DFT results

Within ωB97M-V/SMD//B3LYP-D4, the aqueous oxidation of the Si-H bond of SiH-H on an edge of a ten-atom cage cut from silicon and capped with H, as on a (100) face (a cluster model of silicon) by H2O2 (3 further explicit waters, etchant at 1 mol/L, multistep oxidation) (remark: this method missed its lab check) is found to have an electronic energy of the reactant complex relative to the separated reactants of -23.9 kJ/mol, an electronic energy of the first transition state relative to the separated reactants (Si-O forms and 2 H transfers) of 53.9 kJ/mol, an electronic energy of the intermediate relative to the separated reactants (adduct) of 49.4 kJ/mol, an electronic energy of the second transition state relative to the separated reactants (H-O forms, Si-H breaks and O-O breaks) of 89.6 kJ/mol and an electronic energy of the product complex relative to the separated reactants of -450.0 kJ/mol.
the aqueous cleavage of the Sb-O bond of Sb(OH)2-OSb(OH)2 (a cluster model of the native oxide of a III-V compound of Sb) by HF (associative attack at 1 molar etchant, with 3 more water molecules included explicitly) was studied in ωB97M-V/SMD//B3LYP-D4 (remark: this method missed its lab check), where its electronic energy of the reactant complex relative to the separated reactants equals -45.5 kJ/mol, its electronic energy of the first transition state relative to the separated reactants (Sb-F forms and 2 H transfers) equals -26.9 kJ/mol, its electronic energy of the first intermediate relative to the separated reactants (adduct) equals -33.3 kJ/mol, its electronic energy of the second transition state relative to the separated reactants (2 H transfers) equals -20.4 kJ/mol, its electronic energy of the second intermediate relative to the separated reactants (adduct) equals -61.1 kJ/mol and its electronic energy of the product complex relative to the separated reactants equals -55.9 kJ/mol.
HF<sub>2</sub>⁻ attack on a Ti(OH)<sub>3</sub>-OTi(OH)<sub>3</sub> cluster representing TiO<sub>2</sub> with Ti–O bond rupture in aqueous medium (3 additional explicit waters, etchant concentration 1 mol/L, via initial coordination of the entering group to the metal) was studied in ωB97M-V/SMD//B3LYP-D4 (remark: this method missed its lab check; includes the metal's uptake of water; the metal may hold too few waters; forms with a further bridge, which can be much lower, were left out), where its electronic energy of the reactant complex relative to the separated reactants equals -76.0 kJ/mol, its electronic energy of the first transition state relative to the separated reactants (Ti-F forms and H transfer) equals -61.7 kJ/mol, its electronic energy of the first intermediate relative to the separated reactants (with the bond whole and a new group other than water on the metal) equals -117.9 kJ/mol, its electronic energy of the second transition state relative to the separated reactants (Ti-F forms) equals -86.8 kJ/mol, its electronic energy of the second intermediate relative to the separated reactants (with the bond whole and a new group other than water on the metal) equals -149.7 kJ/mol and its electronic energy of the third transition state relative to the separated reactants (H transfer) equals -100.7 kJ/mol.
the aqueous cleavage of the Zr-O bond of Zr(OH)3-OZr(OH)3 (a cluster model of ZrO2) by HF2⁻ with NH4⁺ (3 further explicit waters, etchant at 1 mol/L, its parts already together, a path on which the metal first binds the new group) was studied in ωB97M-V/SMD//B3LYP-D4 (remark: this method missed its lab check; includes the metal's uptake of water; the metal may hold too few waters; forms with a further bridge, which can be much lower, were left out), where its electronic energy of the reactant complex relative to the separated reactants equals -140.1 kJ/mol, its electronic energy of the first transition state relative to the separated reactants (Zr-F forms) equals -127.2 kJ/mol, its electronic energy of the first intermediate relative to the separated reactants (with the bond whole and a new group other than water on the metal) equals -193.4 kJ/mol, its electronic energy of the second transition state relative to the separated reactants (2 H transfers) equals -122.6 kJ/mol, its electronic energy of the second intermediate relative to the separated reactants (with the bond whole and a new group other than water on the metal) equals -185.5 kJ/mol and its electronic energy of the third transition state relative to the separated reactants (Zr-F forms) equals -170.6 kJ/mol.
the aqueous cleavage of the Ge-Ge bond of GeH3-GeH3 (a cluster model of germanium) by F⁻ (3 further explicit waters, etchant at 1 mol/L, direct path with no adduct) was studied in ωB97M-V/SMD//B3LYP-D4 (remark: this method missed its lab check), where its electronic energy of the reactant complex relative to the separated reactants equals -20.6 kJ/mol, its electronic energy of the first intermediate relative to the separated reactants (with the bond broken and a new group on the center) equals 80.0 kJ/mol, its electronic energy of the second intermediate relative to the separated reactants (with the bond broken and a new group on the center) equals 75.1 kJ/mol, its electronic energy of the third transition state relative to the separated reactants (H transfer) equals 105.6 kJ/mol and its electronic energy of the product complex relative to the separated reactants equals 10.8 kJ/mol.
Within ωB97M-V/SMD//B3LYP-D4, the aqueous cleavage of the Ge-O bond of GeF3-OSiH3 (a cluster model of SiGe's oxide) by HCl (3 further explicit waters, etchant at 1 mol/L, its parts already together, associative path) (remark: this method missed its lab check) is found to have an electronic energy of the reactant complex relative to the separated reactants of -20.8 kJ/mol, an electronic energy of the first intermediate relative to the separated reactants (adduct) of -88.9 kJ/mol, an electronic energy of the second transition state relative to the separated reactants (Ge-O forms and H transfer) of -72.0 kJ/mol, an electronic energy of the second intermediate relative to the separated reactants (adduct) of -103.7 kJ/mol, an electronic energy of the third transition state relative to the separated reactants (H transfer) of -103.2 kJ/mol and an electronic energy of the third intermediate relative to the separated reactants (adduct) of -106.7 kJ/mol.
the aqueous oxidation of the Ge-Si bond of Ge(SiH3)2(OH)-SiH3 (a cluster model of SiGe) by HO2⁻ (3 further explicit waters, etchant at 1 mol/L, multistep oxidation) was studied in ωB97M-V/SMD//B3LYP-D4 (remark: this method missed its lab check), where its electronic energy of the reactant complex relative to the separated reactants equals -45.0 kJ/mol, its electronic energy of the first transition state relative to the separated reactants (Si-O forms) equals -33.9 kJ/mol, its electronic energy of the first intermediate relative to the separated reactants (with the bond whole) equals -60.5 kJ/mol, its electronic energy of the second transition state relative to the separated reactants (Ge-Si breaks) equals -43.9 kJ/mol, its electronic energy of the second intermediate relative to the separated reactants (with the bond broken and nothing in its place) equals -73.4 kJ/mol and its electronic energy of the third transition state relative to the separated reactants (Ge-O forms and O-O breaks) equals -31.5 kJ/mol.
the aqueous cleavage of the Si-Si bond of SiH-Si under the dimer of a nine-atom cage cut from Si(100) and capped with H (a cluster model of silicon) by HF (extra explicit H2O: 3, etchant: 1 mol/L, pathway: direct, no adduct) was studied in ωB97M-V/SMD//B3LYP-D4 (remark: this method missed its lab check), where its electronic energy of the reactant complex relative to the separated reactants equals -22.9 kJ/mol, its electronic energy of the intermediate relative to the separated reactants (with the bond broken and a new group on the center) equals 65.8 kJ/mol, its electronic energy of the second transition state relative to the separated reactants (2 H transfers) equals 72.7 kJ/mol and its electronic energy of the product complex relative to the separated reactants equals -86.3 kJ/mol.